Simulation summary

With r2SCAN, we obtain for LaPtSbO6 in P312 a cell volume per atom of 14.0 Å³ per atom.
With PET-OMAD-S+D3(BJ) (machine-learned potential), we obtain for Sc3GaSb4Se4Te8 in Pm a cell volume per atom of 26.2 Å³ per atom.
With PBEsol, we obtain for Au2 Ca1 Se2 in P-3m1, No. 164 a cell volume per atom of 23.5 Å³ per atom.
With r2SCAN, we obtain for Ba2ScS4 in I4/mmm a cell volume per atom of 27.6 Å³ per atom.
Calculations on Cd4Mg3S2Se5 in R3m with PBEsol yield a cell volume per atom of 20.7 Å³ per atom.
Calculations on Al6 As1 N2 P3 in P3m1, No. 156 with MACE-MPA-0 (machine-learned potential) yield a cell volume per atom of 17.5 Å³ per atom.
Calculations on Cd2 P4 Sr3 in C2/m, No. 12 with PBEsol yield a cell volume per atom of 24.0 Å³ per atom.
With HSE06, we obtain for C2 Hf1 Si1 in P-4m2, No. 115 a cell volume per atom of 13.1 Å³ per atom.
With EAM (force field), we obtain for Ti4MoCu3 in P4/mmm a cell volume per atom of 15.2 Å³ per atom.
With r2SCAN, we obtain for F5 Fr1 K1 Mn1 in Pmmm, No. 47 a cell volume per atom of 19.8 Å³ per atom.
Calculations on Cd1 Fe2 Ti1 in P4/mmm, No. 123 with PBEsol (remark: doubtful) yield a cell volume per atom of 13.5 Å³ per atom.
Calculations on S8 Ta1 Ti1 V1 Zr1 in P2/m, No. 10 with r2SCAN+D3(BJ) yield a cell volume per atom of 20.0 Å³ per atom.